Simulation summary

Task: estimate the r²SCAN+rVV10//rev-vdW-DF2 result for CHCCCHCHC adsorbed on Al/Ir-terminated IrAl(110) (remark: the same calculation in rev-vdW-DF2 missed its lab check).
Answer: formation energy referenced to gas-phase CH4 and H2 8.69 eV

Task: estimate the RPBE on r²SCAN geometries result for Mo_Ta in a-TaN (mean of the per-site values) (remark: not checked against measurements; a learned potential made the glass).
Answer: ΔE_sub, reference: bulk Mo, bulk Ta 1.11 eV